Calculated properties

amorphous Ga-Zn mixed oxide with a molar Ga-to-Zn ratio of 5:1, O atom (bonded to 3 Ga; 3.76 Å from the defect) at an O vacancy (charge +2; the missing O was bonded to 4 Ga; nearest metals Ga at 1.9 Å, Ga at 2.1 Å, Ga at 2.2 Å, Ga at 2.4 Å and Ga at 3.6 Å) by DFT-r2SCAN (remark: such values missed their lab check; a learned potential made the glass) -> ¹⁷O QCC (C_Q) 5.36 MHz, ηQ 0.63
reaction TaCp(NH)(CO)* → TaCpN(CO)* + H* on N-terminated ε-TaN(10-11) by rev-vdW-DF2 -> breaking N-H bond distance at the TS 1.36 angstrom, magnitude of the TS imaginary frequency with the slab atoms held fixed 1409 cm⁻¹, net charge on the adsorbate at the saddle point (Bader partitioning) -1.23 e, zero-point vibrational energy correction to the forward reaction barrier -0.17 eV
amorphous Si3N4 film surface with NH2 and NH site densities of 4.3 and 4.3 nm⁻², respectively, reaction N-H* + MoCl5 → N-MoCl4* + HCl at a full inhibitor layer of trichloro(propyl)silane (bound by Si(nPr)Cl3 + H* → SiC3H7Cl2* + HCl; 2.6 per nm²), less one molecule per cell,, surface cell area 1.16 nm², p = 10 Pa by transition-state theory on HSE06-D3(BJ)//r²SCAN+rVV10 (remark: not checked against measurements; from a constrained structure, not a true saddle; its edge-sharing tetrahedra may be unusually reactive; one patch of a glass that a learned potential made; the slab has a lower form; with estimated vibrations) -> Arrhenius parameter Ea for the rate constant from the adsorbed state at 400 °C 1.18 eV, log10[k(400 °C)/s⁻¹] for the adsorbed precursor state reacting 4.4, log10 of the reaction probability at 400 °C -7.6
Si-Si bond cleavage in Si(SiH3)(OH)2-SiH3 (a cluster model of silicon) by F⁻ in aqueous solution, 3 additional explicit H₂O, etchant at 1 mol L⁻¹, associative reaction path by ωB97M-V/SMD//B3LYP-D4 (remark: this method missed its lab check; the change with temperature is unreliable) -> Gibbs free energy of activation ΔG‡ at 80 °C for the greatest climb from the reactants or any previously reached minimum 53.6 kJ/mol, log10 of the pseudo-first-order Eyring rate constant per bond in s⁻¹ at 80 °C and 1 mol/L etchant 4.9
aqueous conversion of [Cu(C3H2O4)2(H2O)]³⁻ (T-shaped, singlet, ligand bound by 2 carboxyl O) to [Cu(C3H2O4)2(H2O)]³⁻ (tetrahedral, singlet, ligand bound by 3 carboxyl O), ligand, in any protonation state: malonate by PBE0-D3(BJ)/SMD//B3LYP-D4 with no outer waters (remark: not checked against measurements) -> Gibbs energy change under standard-state conditions at 25 °C 3.9 kJ/mol
a (111) superlattice of perovskite SrTiO3 and SrZrO3, 2 and 2 cation planes in turn, stress-free, space group Pc by r²SCAN+rVV10 (remark: not checked against measurements) -> average distance from Sr to its bonded neighbors 2.716 angstrom, minimum bond length around Sr 2.515 angstrom, ECoN(Sr) 9.5, largest strontium shift from the ideal position 0.20 angstrom, average distance from Ti to its bonded neighbors 1.972 angstrom, minimum bond length around Ti 1.937 angstrom
elementary step CHCHCCCH* → CHCHC* + CHC* on CoSi(100) with mixed Co/Si termination by rev-vdW-DF2 -> r‡(C–C), breaking bond 2.17 angstrom, magnitude of the TS imaginary frequency with the slab atoms held fixed 292 cm⁻¹, net charge on the adsorbate at the saddle point (Bader partitioning) -2.60 e, zero-point vibrational energy correction to the forward reaction barrier -0.07 eV
antipolar orthorhombic (Pbca) HfO2 with Y on 3.12% of the cation sites and Ta on 3.12% of the cation sites, stress-free, one quasi-random Hf30YTaO64 cell by HSE06 on r²SCAN+rVV10 geometries (remark: not checked against measurements) -> relative energy with respect to the ferroelectric Pca2_1 phase -13.4 meV per formula unit
Ni2Si in Pnma, antisite disorder, long-range order parameter 0.51, where 1 is ordered and 0 random by r²SCAN on PBEsol geometries (remark: the lattice partly rebuilt itself on relaxing; a cell changed shape, which a film might not allow) -> g(EF), electronic density of states per atom at the Fermi level 0.57 states/(eV atom), excess energy per atom over the defect-free crystal 0.214 eV atom⁻¹
Re_Zr substitutional defect in freestanding single-layer β-ZrNCl by r²SCAN+rVV10 with spin–orbit coupling (remark: such values missed their lab check) -> (+/2+) double donor level above the valence band 0.38 eV, (+/2+) double donor level below the conduction band 1.81 eV, charge-state transition energy E(+2/+1) on the absolute vacuum scale -6.56 eV
non-crystalline InGaZnO4, Ga atom (with a share of the trapped electrons; neighbours O at 1.83, 1.86 and 1.87 Å; nearest metal In at 2.75 Å; 1.43 Å from the defect) at an O vacancy holding one H (charge -1; as H on metal; the missing O was bonded to 1 In, 1 Ga and 1 Zn; nearest metals Ga at 1.4 Å, In at 1.7 Å, Zn at 2.2 Å, Zn at 3.3 Å and In at 3.5 Å) by HSE06 ΔSCF on r²SCAN geometries (remark: not checked against measurements; a learned potential made the glass; metals trap two of the electrons, and in HSE06 such forms are almost never as stable as charge +1; without the cell's charged background, about 0.2 eV higher per unit of positive charge) -> core-electron binding energy shift ΔCEBE of Ga 2p from the Ga mean in the defect-free film -0.53 eV
uncovered MgO (100) crystal face, etch step *Mg + *OH + HBr(g) → *Mg-Br + H2O(g) (HBr turning OH into H2O; once the site has reacted with 1 HBr), simulation cell of 1.41 nm² by r²SCAN+rVV10 (remark: not checked against measurements; a barrierless path may exist) -> reaction barrier measured from the adsorbed initial state 1.01 eV, transition-state energy relative to the separated reactants 0.31 eV, reverse barrier from the adsorbed products 0.03 eV, largest forward energy span between any two states of the reaction profile, including desorption 1.26 eV
decomposition step of surface-bound cyclic CH2CH2CH2CH2CH2 to cyclic CH2CH2CH2CH2CH plus adsorbed H on Al/Co-terminated CoAl(110) by harmonic transition-state theory on RPBE//rev-vdW-DF2 (remark: the reactant is unbound in this method, so this means little) -> log10 kf(200 °C) in s⁻¹ 5.1, log10 kf(300 °C) in s⁻¹ 6.4, log10 kf(400 °C) in s⁻¹ 7.4
reaction Ru(cyclo[C(CH2CH2)CHCHCHCH])(dmpd)* → Ru(dmpd)* + cyclo[C(CH2CH2)CHCHCHCH]* on Ru(10-11), dmpd: 2,4-dimethylpentadienyl by harmonic transition-state theory on RPBE//rev-vdW-DF2 -> log10 kf(200 °C) in s⁻¹ 9.8, log10 kf(300 °C) in s⁻¹ 10.3, log10 kf(400 °C) in s⁻¹ 10.7, log10 of the reverse rate constant in s⁻¹ at 300 °C, per site at unit coverages 7.3
wurtzite GaN in P63mc, No. 186, substitutional germanium on the nitrogen site (GeN), charge +2, spin 3/2, about C3v symmetry, nucleus: Ga with 4 N at 1.92 to 1.96 Å, 5.0 Å from the atom with the most spin, mean of 6 alike by DD-PBE0 on HSE06 geometries (remark: the isotropic part lacks core polarization) -> isotropic hyperfine parameter a(⁶⁹Ga) 3.64 MHz, anisotropic part (A∥ − a_iso)/2 of the ⁶⁹Ga hyperfine interaction 1.40 MHz
amorphous In-Ga-Zn-O (In:Ga:Zn = 1:3:2), O atom (bonded to 1 In and 2 Ga; 2.44 Å from the defect) at interstitial H (charge -1; as a hydroxyl; nearest metals Ga at 2.4 Å, Zn at 2.6 Å, In at 2.9 Å, Zn at 3.0 Å and Zn at 3.0 Å) by DFT-r2SCAN (remark: such values missed their lab check; a learned potential made the glass; metals trap two of the electrons, and in HSE06 such forms are almost never as stable as charge +1; includes a lasting rearrangement of the glass) -> ¹⁷O QCC (C_Q) 4.38 MHz, ηQ 0.46
SiO2 glass with six Si atoms per OH group (represented by Si36O75H6), reaction Si-O + NH3 → Si-NH2 + H-O of one molecule with one Si-O bond, breaking one 1.63 Å bond, chosen for its low saddle-point energy, between an attacked Si with 4 O ligands and a leaving O linking 2 Si at an angle of 138° by transition-state theory on r²SCAN+rVV10 (remark: not checked against measurements; the glass is a bond-switching model; may be several orders of magnitude too high; rough, as the saddle's unstable mode wasn't resolved; no tunnelling or back reaction) -> lg k at 25 °C (rate constant k in s⁻¹, reactant molecule already beside the bond) 0.4, reaction rate per bond at 25 °C in equilibrium with a gas reservoir at 1 bar (log10 of the value in s⁻¹) 0.2
corundum (Al2O3), complex of substitutional chlorine on the oxygen site and substitutional chlorine on the oxygen site (ClO–ClO), charge 0, atom: Al with 4 O at 1.78 to 1.93 Å and 2 Cl at 2.28 to 2.30 Å, 2.3 Å from the defect by r²SCAN ΔSCF (remark: such values missed their lab check, which had only other elements) -> initial-state contribution to the Al 2p core-level shift relative to the perfect crystal 0.34 eV
GaN in the flat-layer P6_3/mmc-type hexagonal structure (planarity imposed), with Zn on 12.5% and Zr on 12.5% of cation sites, zero external stress, random alloy modelled by one Ga36Zn6Zr6N48 SQS by r²SCAN+rVV10 (remark: not checked against measurements) -> energy above the wurtzite phase 310.0 meV per formula unit
substrate-free ZrO2 film 10 cation layers thick, cut parallel to the (110) plane of the monoclinic P21/c crystal, nothing adsorbed on either face by r²SCAN+rVV10 (remark: not checked against measurements) -> mean Bader charge of the cations in cation layer 1, counted inward from the surface and averaged over the two faces 2.59 e, mean Bader charge of the cations in cation layer 2, counted inward from the surface and averaged over the two faces 2.65 e, mean Bader charge of the cations in cation layer 3, counted inward from the surface and averaged over the two faces 2.67 e, mean Bader charge of the cations in cation layer 4, counted inward from the surface and averaged over the two faces 2.67 e, mean Bader charge of the cations in cation layer 5, counted inward from the surface and averaged over the two faces 2.67 e
benzaldehyde adsorbed on amorphous SiO2 with 4.1 Si-CH3 per nm², coverage 0.69 per nm², intact by r²SCAN+rVV10 (remark: one small patch, and a learned potential made the glass; at best metastable, as a reacted form is lower in r2SCAN+rVV10) -> net charge of the adsorbed species by Bader partitioning 0.02 e, vacuum level shift upon adsorption -0.14 eV
AlCl3 adsorbed on Al/Ni-terminated NiAl(110) precovered with 7.5 Cl per nm², 0.94 nm² cell by optB88-vdW//rev-vdW-DF2 (remark: the same calculation in rev-vdW-DF2 missed its lab check on clean surfaces; the layer rearranges into a higher form than its reference, and a lower one may exist; an adsorbed state may be short-lived) -> chemisorption or physisorption energy (negative if bound) -0.55 eV, ΔΔE_ads vs. clean surface (positive = weaker binding) 1.19 eV
isolated system of one neutral sulfur atom and one neutral vanadium atom, lowest state found, head-on (180° c.m. scattering), c.m. energies by scalar-relativistic Hartree-Fock (remark: not checked against measurements) -> minimum interatomic separation R_min in a collision at 1000 eV 0.4613 angstrom, minimum interatomic separation R_min in a collision at 3000 eV 0.3021 angstrom
Al2Ti in Cmmm, No. 65, exact stoichiometry, axes chosen so that b > a by r²SCAN + transition-state theory with r²SCAN vibrations (remark: this method missed its lab check on diffusion in compounds; uses lower magnetic states in which it wasn't relaxed; a lower path may exist) -> diffusion activation energy Q in the b direction at 300 °C for net transport of entire formula units (not tracer diffusion) 3.88 eV, common logarithm of the b-axis net-transport diffusivity (not the tracer value) of whole formula units in cm²/s at 100 °C -52.4, common logarithm of the b-axis net-transport diffusivity (not the tracer value) of whole formula units in cm²/s at 300 °C -34.1, common logarithm of the b-axis net-transport diffusivity (not the tracer value) of whole formula units in cm²/s at 400 °C -29.0, Arrhenius prefactor for net mass transport of formula units along [010], non-tracer diffusivity 1 cm²/s, activation volume of the effective mass-transport diffusion coefficient of complete formula units, non-tracer, ∥ b 0.96 atomic volumes
the gas-phase reaction Rh2Cl2(PF3)4 → 2 RhCl(PF3)2 by PBE0-D3(BJ) (remark: not checked against measurements) -> ΔH_diss at 298 K 223.7 kJ/mol, reaction entropy ΔS at T = 298 K and p = 1 bar 194 J/(mol K)
single Sb_Si defect 5.3 Å beneath the Si-terminated ZrSi2(021) surface, axes c < a < b by BEEF-vdW on rescaled rev-vdW-DF2 geometries (remark: the same calculation in rev-vdW-DF2 missed its lab check on pure metals) -> substitutional impurity formation energy (μ_Sb set by gaseous SbH3 minus 3/2 H2, μ_Si by bulk solid Si) -0.74 eV
amorphous HfO2 surface with an F coverage of 6.7 nm⁻², reaction Hf* + 4 F* + 3 H2(g) → Hf vacancy + HfH3F(g) + 3 HF(g) at a top Hf atom (originally bonded to 5 F and 1 O), surface area of 1.19 nm² per cell by HSE06-D3(BJ)//r²SCAN+rVV10 (remark: r2SCAN+rVV10 missed its lab check on which materials etch; one patch of a glass that a learned potential made; the surface is metastable, as it has a lower form) -> overall reaction energy, normalised to the number of atoms removed 10.37 eV
the reaction Rh(CH2CHCH2)3* + O* → Rh(CH2CHCH2)2* + CH2CHCH2O* on Rh(111) by harmonic transition-state theory on optB88-vdW//rev-vdW-DF2 (remark: the same calculation in rev-vdW-DF2 missed its lab check on barriers; a lower path, on which other bonds change too, may exist; only an estimate, as no saddle converged) -> log10 of the forward rate constant in s⁻¹ at 200 °C, per site at unit coverages 10.5, log10 of the forward rate constant in s⁻¹ at 300 °C, per site at unit coverages 10.9, log10 of the forward rate constant in s⁻¹ at 400 °C, per site at unit coverages 11.1, log10 of the reverse rate constant in s⁻¹ at 300 °C, per site at unit coverages -4.3
wurtzite-structure AlN with 16.7% of its cation sites occupied by Ga, no applied stress, one quasirandom Al40Ga8N48 supercell, single-domain homogeneous reversal by way of the h-BN-type structure by DFT-PBEsol (remark: the same calculation in r2SCAN+rVV10 missed its lab check; real films switch at far lower fields) -> forward-switching intrinsic Ec, from the steepest gradient of the energy–polarization path 32.4 MV/cm, ideal coercive field from the steepest point of the switching energy profile, backward 32.4 MV/cm
aqueous cleavage of the Si-H bond of Si(SiH3)3-H (a cluster model of silicon) by HF with acetic acid, microsolvated by 3 additional H2O, c(preassociated etchant) = 1 mol/L, direct path without an adduct by r²SCAN-D4/SMD//B3LYP-D4 (remark: this method missed its lab check) -> Gibbs free energy of activation ΔG‡ at 25 °C for the greatest climb from the reactants or any previously reached minimum 81.1 kJ/mol, common logarithm of the transition-state theory (TST) rate per bond per second with 1 molar pre-associated etchant at 25 °C -1.4
surface step C2H2* + O* → CHC* + OH* on the (111) face of iridium by optB88-vdW//rev-vdW-DF2 (remark: the same calculation in rev-vdW-DF2 missed its lab check) -> barrier height from the separately adsorbed reactants 1.75 eV
isolated system of one neutral aluminum atom and one neutral rhenium atom, lowest electronic state found, positive when Re carries the partial positive charge by scalar-relativistic r²SCAN -> electric dipole moment μ(r = 0.25 Å) 2.45 D, electric dipole moment μ(r = 0.3 Å) 2.05 D, electric dipole moment μ(r = 0.35 Å) 1.69 D, electric dipole moment μ(r = 0.4 Å) 0.25 D, electric dipole moment μ(r = 0.45 Å) -1.69 D, electric dipole moment μ(r = 0.5 Å) 2.04 D